Simulation summary

We ran PBEsol on HSE06 geometries on the Al–Mg complex (Al(Ga)–Mg(Ga)) in GaN (charge 0, spin 1/2, about C1 symmetry, nucleus: Ga with 4 N at 1.90 to 1.96 Å, 1.9 Å from the atom with the most spin) (remark: may not be the lowest state of this charge; not fully relaxed; the cell is far too small for this state; not a gapped ground state in this method; the isotropic part lacks core polarization) and found that its ⁶⁹Ga isotropic hyperfine coupling is -16.8 MHz and its anisotropic part (A∥ − a_iso)/2 of the ⁶⁹Ga hyperfine interaction is 0.72 MHz.